Re substituting for Mo in amorphous MoN, averaged over sites / RPBE on r2SCAN geometries (remark: not checked against measurements; a learned potential made the glass; sites were chosen for an easy hop of the host's atom) / vacancy-mediated migration barrier into an adjacent Mo vacancy 1.30 eV
Sb substituting for Mo in amorphous MoN, averaged over sites / RPBE on r2SCAN geometries (remark: not checked against measurements; a learned potential made the glass; other atoms move most in some hops; some hops don't start from their lowest state; sites were chosen for an easy hop of the host's atom) / vacancy-mediated migration barrier into an adjacent Mo vacancy 0.57 eV